First-principles data

Calculations on Lu-substituted m-phase HfO$_{2}$ (P21/c) with a Lu cation fraction of 6.25% and a compensating O-vacancy fraction of 1.56% (in-plane lattice fixed to the polar phase's (111) plane at 0% biaxial strain, most stable orientation of this phase, one Hf$_{30}$Lu$_{2}$O$_{63}$ special quasirandom structure) with r²SCAN+rVV10 (remark: the monoclinic phase is strongly distorted) yield a mean Born effective charge of Lu of 3.85 e, a mean Born effective charge of Hf of 5.16 e and a mean Born effective charge of O of -2.58 e.